Computed values

Task: estimate the B3PW91 result for YSc2Al2N5 (space group Cm, No. 8).
Answer: computed E_gap 1.95 eV

Q: What does HSE06 give for PdAg5 (space group P2/m, No. 10)?
A: The computed E_gap is 0.00 eV.